orthorhombic perovskite barium titanate (-2.4% strain applied along the [100] axis) was studied in rigid-ion Morse (force field) (remark: doubtful), where its energy relative to the unstrained cell equals 3.204 meV/atom and its uniaxial stress, positive in tension equals -3.463 GPa.

tetragonal AlRuBi<sub>2</sub>O<sub>6</sub> in P4/mmm was studied in LDA, where its calculated band gap equals 0.00 eV.

TiNbCo4 in F-43m (-0.75% biaxial strain in the (001) plane) was studied in PBE, where its net magnetic moment equals 0.21 μB/atom.

tetragonal Sn<sub>5</sub>MgO<sub>6</sub> in P4mm (under biaxial strain of +1.5% in the (001) plane, other dimensions fixed) was studied in r2SCAN+rVV10, where its hole mass (harmonic mean over directions) equals 1.403 m_e.

TiMoAl in P3m1 (on the lattice of TiCoAl) was studied in PBE, where its mean distance to the nearest neighbour equals 2.592 Å and its mean distance from the Mo site to its 12 nearest neighbours equals 2.726 Å.

rhombohedral NbTaLi<sub>2</sub>O<sub>6</sub> in R-3 (+1% (0001) biaxial strain) was studied in PBE, where its calculated band gap equals 2.79 eV.

L12 Co<sub>3</sub>Ti was studied in PBEsol (remark: doubtful), where its density of states within about 0.2 eV of the Fermi level equals 1.284 states/eV per atom and its spin polarisation near the Fermi level equals -47.69 %.

monoclinic As<sub>2</sub>Se<sub>3</sub> (arsenic triselenide) in C2/m was studied in PBE+D3(BJ), where its lowest optical phonon at the zone centre (negative if imaginary) equals 53.07 cm⁻¹.

Within PBE, orthorhombic InCuPI in I2<sub>1</sub>2<sub>1</sub>2<sub>1</sub> is found to have a lattice constant a of 5.870 Å, a lattice constant b of 6.112 Å, a lattice constant c of 12.53 Å, a density of 4.967 g/cm³, a mean distance to the nearest neighbour of 2.470 Å and a shortest distance from I to its first shell of neighbours of 2.852 Å.

Within PW91, orthorhombic W<sub>3</sub>Ni<sub>2</sub> in Immm is found to have a calculated band gap of 0.00 eV.

trigonal HfWTe<sub>4</sub> in P3m1 (pressurized to 6 GPa) was studied in LDA, where its calculated band gap equals 0.00 eV.

Within PBEsol, rhombohedral SnAlLi<sub>5</sub>Ag in R3m (-0.8% strain applied along the [0001] axis) is found to have a mean transverse strain of 0.086 %.